DFT results

| formula | space group | case | measured | method | remark | result |
|---|---|---|---|---|---|---|
| ZrMoN<sub>2</sub> | No. 187 | (11-20) surface plane, 5.9 Å film | - | LDA | - | electron work function 4.00 eV |
| monoclinic caesium hydrogen sulfate | - | rubidium on the cesium site (Rb$_{\mathrm{Cs}}$), 1-in-4 replacement | - | r²SCAN | - | lattice constant a 8.093 angstrom; b 5.744 angstrom; unit cell dimension c 10.93 angstrom; average bond length at the dopant site (12 nearest neighbors) 3.238 angstrom; ΔV/V (per-atom volumes) -2.700 % |
| Mg<sub>2</sub>Sn<sub>2</sub>As<sub>3</sub> | No. 160 | (11-20) surface plane, 10.1 Å film | - | LDA | - | computed electronic band gap 0.00 eV |
| TiCo<sub>3</sub> | - | (111) surface slab, about 8 Å thick | - | GGA-PBEsol | - | electron work function 4.93 eV |
| TiCo<sub>2</sub>Mn | No. 225 | Ti<sub>Mn</sub><sup>0</sup>, 32-atom cell | - | LDA | - | average outward displacement of the defect's nearest neighbors -0.015 angstrom; largest atomic shift in the host crystal 0.058 angstrom |
| Zn<sub>3</sub>SSe<sub>2</sub> | No. 36 | (100) surface plane, 17.6 Å film | - | r²SCAN | - | ionization energy 6.11 eV |
| Zn<sub>2</sub>SnGeO<sub>6</sub> | No. 146 | Vac<sub>Ge</sub><sup>0</sup>, 40-atom cell | - | GGA-PBE | - | net μ<sub>spin</sub> per cell 4.001 μ_B; largest local magnetic moment (spin contribution) 0.319 μ_B |
| In<sub>2</sub>SeS | No. 186 | two-dimensional structure, 3 layers | - | LDA | doubtful | conduction band minimum below the vacuum level 5.39 eV |
| CdZnTe<sub>2</sub> | No. 160 | Vac<sub>Te</sub><sup>0</sup> (next to 3 Cd and 1 Zn), 28-atom cell | - | HSE06@PBE | - | computed max. energy gap near E<sub>F</sub> 1.957 eV; computed energy separation between the highest filled and lowest empty states 1.957 eV |
| B6P | R-3m | (0001) surface, 7.9 Å film | bulk B6P (rhombohedral, R-3m): band gap 3.4 eV (298 K, indirect) | HSE | - | computed electronic band gap 2.24 eV |
| RuCu2Al6 | P-3m1 | (10-10) surface, 7.1 Å film | - | r²SCAN | doubtful: it includes the strain energy of another functional's geometry | specific surface energy 1.60 J/m2 |
| SnS | Pnma | (010) surface, 6.0 Å film | SnS (Pnma): electron affinity 3.65 eV (single crystal, 300 K, XPS and IPES) | HSE06@PBE | - | conduction band minimum below the vacuum level 4.08 eV |